Pd on Ge's site in diamond-cubic Ge in Fd-3m (in its lowest form at each charge) was studied in DFT-HSE06 (remark: the spin is unsure), where its transition level above the valence band top at a hydrostatic volume change of -1.5% (0/-1) equals 0.470 eV, its transition level above the valence band top at a hydrostatic volume change of +1.5% (0/-1) equals 0.453 eV, its transition level above the valence band top at -2% biaxial strain in the (001) plane in the most favourable orientation (0/-1) equals 0.493 eV, its transition level above the valence band top at +2% biaxial strain in the (001) plane in the most favourable orientation (0/-1) equals 0.209 eV, its transition level above the valence band top at -1% strain under uniaxial stress along [110] in the most favourable orientation (0/-1) equals 0.422 eV and its transition level above the valence band top at +1% strain under uniaxial stress along [110] in the most favourable orientation (0/-1) equals 0.385 eV.
The Hf_Al-Hf_Al complex in theta-Al2O3 (most stable geometry for each charge state) was studied in DFT-HSE06 (remark: the pair may not be bound; the supercell may bias an open shell's anisotropy; its two charges lie on unlike sites or axes; not checked against measurements), where its transition level above the valence band top at a hydrostatic volume change of -1.5% (+2/+1) equals 4.749 eV, its transition level above the valence band top at a hydrostatic volume change of +1.5% (+2/+1) equals 4.730 eV, its transition level above the valence band top at -2% biaxial strain in the (001) plane (+2/+1) equals 4.601 eV, its transition level above the valence band top at +2% biaxial strain in the (001) plane (+2/+1) equals 4.864 eV, its transition level above the valence band top at -1% strain under uniaxial stress along [100] (+2/+1) equals 4.743 eV and its transition level above the valence band top at +1% strain under uniaxial stress along [100] (+2/+1) equals 4.735 eV.
Within DFT-HSE06, the Zn_Cu-Zn_Cu complex in Cu2O in #224 (most stable geometry for each charge state) (remark: the supercell may bias an open shell's anisotropy; not checked against measurements) is found to have a transition level above the valence band top at a hydrostatic volume change of -1.5% (+1/0) of 0.794 eV, a transition level above the valence band top at a hydrostatic volume change of +1.5% (+1/0) of 0.802 eV, a transition level above the valence band top at -2% biaxial strain in the (001) plane in the most favourable orientation (+1/0) of 0.748 eV, a transition level above the valence band top at +2% biaxial strain in the (001) plane in the most favourable orientation (+1/0) of 0.695 eV, a transition level above the valence band top at -1% strain under uniaxial stress along [110] in the most favourable orientation (+1/0) of 0.776 eV and a transition level above the valence band top at +1% strain under uniaxial stress along [110] in the most favourable orientation (+1/0) of 0.770 eV.
The Zr_Ga-N_O complex in monoclinic Ga2O3 (most stable geometry for each charge state) was studied in DFT-HSE06 (remark: the pair may not be bound; the supercell may bias an open shell's anisotropy; its two charges lie on unlike sites or axes; not checked against measurements), where its transition level above the valence band top at a hydrostatic volume change of -1.5% (+1/0) equals 1.706 eV, its transition level above the valence band top at a hydrostatic volume change of +1.5% (+1/0) equals 1.690 eV, its transition level above the valence band top at -2% biaxial strain in the (001) plane (+1/0) equals 1.634 eV, its transition level above the valence band top at +2% biaxial strain in the (001) plane (+1/0) equals 1.675 eV, its transition level above the valence band top at -1% strain under uniaxial stress along [100] (+1/0) equals 1.686 eV and its transition level above the valence band top at +1% strain under uniaxial stress along [100] (+1/0) equals 1.707 eV.
Within DFT-HSE06, the S_C-B_C complex in C in #227 (most stable geometry for each charge state) is found to have a transition level above the valence band top at a hydrostatic volume change of -1.5% (+1/0) of 3.834 eV, a transition level above the valence band top at a hydrostatic volume change of +1.5% (+1/0) of 3.778 eV, a transition level above the valence band top at -2% biaxial strain in the (001) plane in the most favourable orientation (+1/0) of 3.583 eV, a transition level above the valence band top at +2% biaxial strain in the (001) plane in the most favourable orientation (+1/0) of 3.200 eV, a transition level above the valence band top at -1% strain under uniaxial stress along [110] in the most favourable orientation (+1/0) of 3.732 eV and a transition level above the valence band top at +1% strain under uniaxial stress along [110] in the most favourable orientation (+1/0) of 3.553 eV.
Zn on Ga's site next to Zn on Ga's site in wurtzite GaN in P63mc (in its lowest form at each charge) was studied in DFT-HSE06 (remark: the pair may not be bound; its two charges lie on unlike sites or axes; not checked against measurements), where its transition level above the valence band top at a hydrostatic volume change of -1.5% (-1/-2) equals 1.188 eV, its transition level above the valence band top at a hydrostatic volume change of +1.5% (-1/-2) equals 1.157 eV, its transition level above the valence band top at -2% biaxial strain in the (001) plane (-1/-2) equals 1.225 eV, its transition level above the valence band top at +2% biaxial strain in the (001) plane (-1/-2) equals 0.994 eV, its transition level above the valence band top at -1% strain under uniaxial stress along [100] in the most favourable orientation (-1/-2) equals 1.184 eV and its transition level above the valence band top at +1% strain under uniaxial stress along [100] in the most favourable orientation (-1/-2) equals 1.149 eV.
The Nb_Zr-Mg_Zr complex in monoclinic ZrO2 (most stable geometry for each charge state) was studied in DFT-HSE06 (remark: the pair may not be bound; the supercell may bias an open shell's anisotropy; not checked against measurements), where its transition level above the valence band top at a hydrostatic volume change of -1.5% (-2/-3) equals 4.976 eV, its transition level above the valence band top at a hydrostatic volume change of +1.5% (-2/-3) equals 4.821 eV, its transition level above the valence band top at -2% biaxial strain in the (001) plane (-2/-3) equals 5.138 eV, its transition level above the valence band top at +2% biaxial strain in the (001) plane (-2/-3) equals 4.708 eV, its transition level above the valence band top at -1% strain under uniaxial stress along [100] (-2/-3) equals 4.953 eV and its transition level above the valence band top at +1% strain under uniaxial stress along [100] (-2/-3) equals 4.831 eV.
The S_C-Mg_Si complex in 4H-SiC (most stable geometry for each charge state) was studied in DFT-HSE06 (remark: not checked against measurements), where its transition level above the valence band top at a hydrostatic volume change of -1.5% (+1/0) equals 0.468 eV, its transition level above the valence band top at a hydrostatic volume change of +1.5% (+1/0) equals 0.463 eV, its transition level above the valence band top at -2% biaxial strain in the (001) plane (+1/0) equals 0.441 eV, its transition level above the valence band top at +2% biaxial strain in the (001) plane (+1/0) equals 0.341 eV, its transition level above the valence band top at -1% strain under uniaxial stress along [100] in the most favourable orientation (+1/0) equals 0.433 eV and its transition level above the valence band top at +1% strain under uniaxial stress along [100] in the most favourable orientation (+1/0) equals 0.456 eV.
Within DFT-HSE06, the Li_i-Lu_Hf complex in m-HfO2 (most stable geometry for each charge state) (remark: the supercell may bias an open shell's anisotropy; not checked against measurements) is found to have a transition level above the valence band top at a hydrostatic volume change of -1.5% (+1/0) of 0.269 eV, a transition level above the valence band top at -2% biaxial strain in the (001) plane (+1/0) of 0.305 eV, a transition level above the valence band top at +2% biaxial strain in the (001) plane (+1/0) of 0.338 eV and a transition level above the valence band top at +1% strain under uniaxial stress along [100] (+1/0) of 0.283 eV.
Within DFT-HSE06, a vacancy of Sb next to interstitial H in zinc-blende GaSb in F-43m (in its lowest form at each charge) (remark: not checked against measurements) is found to have a transition level above the valence band top at a hydrostatic volume change of -1.5% (+2/0) of 0.160 eV, a transition level above the valence band top at a hydrostatic volume change of +1.5% (+2/0) of 0.333 eV, a transition level above the valence band top at +2% biaxial strain in the (001) plane in the most favourable orientation (+2/0) of 0.197 eV, a transition level above the valence band top at -1% strain under uniaxial stress along [110] in the most favourable orientation (+2/0) of 0.101 eV and a transition level above the valence band top at +1% strain under uniaxial stress along [110] in the most favourable orientation (+2/0) of 0.232 eV.
The Ti_Al-S_N complex in wurtzite AlN in #186 (most stable geometry for each charge state) was studied in DFT-HSE06 (remark: not checked against measurements), where its transition level above the valence band top at a hydrostatic volume change of -1.5% (+1/0) equals 4.040 eV, its transition level above the valence band top at a hydrostatic volume change of +1.5% (+1/0) equals 3.984 eV, its transition level above the valence band top at -2% biaxial strain in the (001) plane (+1/0) equals 4.183 eV, its transition level above the valence band top at +2% biaxial strain in the (001) plane (+1/0) equals 3.813 eV, its transition level above the valence band top at -1% strain under uniaxial stress along [100] in the most favourable orientation (+1/0) equals 4.060 eV and its transition level above the valence band top at +1% strain under uniaxial stress along [100] in the most favourable orientation (+1/0) equals 3.986 eV.
Within DFT-HSE06, Bi_B in c-BAs (most stable geometry for each charge state) (remark: not checked against measurements) is found to have a transition level above the valence band top at a hydrostatic volume change of -1.5% (+2/+1) of 0.598 eV, a transition level above the valence band top at a hydrostatic volume change of +1.5% (+2/+1) of 0.595 eV, a transition level above the valence band top at -2% biaxial strain in the (001) plane in the most favourable orientation (+2/+1) of 0.478 eV, a transition level above the valence band top at +2% biaxial strain in the (001) plane in the most favourable orientation (+2/+1) of 0.388 eV, a transition level above the valence band top at -1% strain under uniaxial stress along [110] in the most favourable orientation (+2/+1) of 0.519 eV and a transition level above the valence band top at +1% strain under uniaxial stress along [110] in the most favourable orientation (+2/+1) of 0.538 eV.
Within DFT-HSE06, the Mg_Si-C_N complex in beta-Si3N4 in #176 (most stable geometry for each charge state) (remark: the pair may not be bound; the supercell may bias an open shell's anisotropy; its two charges lie on unlike sites or axes; not checked against measurements) is found to have a transition level above the valence band top at a hydrostatic volume change of -1.5% (-1/-2) of 2.827 eV, a transition level above the valence band top at a hydrostatic volume change of +1.5% (-1/-2) of 2.639 eV, a transition level above the valence band top at -2% biaxial strain in the (001) plane (-1/-2) of 2.559 eV, a transition level above the valence band top at +2% biaxial strain in the (001) plane (-1/-2) of 2.976 eV, a transition level above the valence band top at -1% strain under uniaxial stress along [100] in the most favourable orientation (-1/-2) of 2.711 eV and a transition level above the valence band top at +1% strain under uniaxial stress along [100] in the most favourable orientation (-1/-2) of 2.760 eV.
The S_O-Ag_Zn complex in wurtzite ZnO (most stable geometry for each charge state) was studied in DFT-HSE06 (remark: its two charges lie on unlike sites or axes; not checked against measurements), where its transition level above the valence band top at a hydrostatic volume change of -1.5% (0/-1) equals 1.568 eV, its transition level above the valence band top at a hydrostatic volume change of +1.5% (0/-1) equals 1.576 eV, its transition level above the valence band top at -2% biaxial strain in the (001) plane (0/-1) equals 1.355 eV, its transition level above the valence band top at +2% biaxial strain in the (001) plane (0/-1) equals 1.745 eV, its transition level above the valence band top at -1% strain under uniaxial stress along [100] in the most favourable orientation (0/-1) equals 1.526 eV and its transition level above the valence band top at +1% strain under uniaxial stress along [100] in the most favourable orientation (0/-1) equals 1.579 eV.
Within DFT-HSE06, the V_As-Be_Ga complex in CuAu-I ordered GaInAs2 (chemically ordered alloy, most stable configuration at every charge state) (remark: a charge isn't stable at this strain; not checked against measurements) is found to have a transition level above the valence band top at a hydrostatic volume change of -1.5% (+2/0) of -0.031 eV, a transition level above the valence band top at -2% biaxial strain in the (001) plane (+2/0) of -0.180 eV and a transition level above the valence band top at -1% strain under uniaxial stress along [100] of the tetragonal cell in the most favourable orientation (+2/0) of -0.045 eV.
The V_Hf-P_Si complex in zircon-type HfSiO4 (most stable geometry for each charge state) was studied in DFT-HSE06 (remark: its two charges lie on unlike sites or axes; not checked against measurements), where its transition level above the valence band top at a hydrostatic volume change of -1.5% (-1/-3) equals 1.943 eV, its transition level above the valence band top at a hydrostatic volume change of +1.5% (-1/-3) equals 1.851 eV, its transition level above the valence band top at -2% biaxial strain in the (001) plane (-1/-3) equals 1.987 eV, its transition level above the valence band top at +2% biaxial strain in the (001) plane (-1/-3) equals 1.839 eV, its transition level above the valence band top at -1% strain under uniaxial stress along [100] in the most favourable orientation (-1/-3) equals 1.933 eV and its transition level above the valence band top at +1% strain under uniaxial stress along [100] in the most favourable orientation (-1/-3) equals 1.897 eV.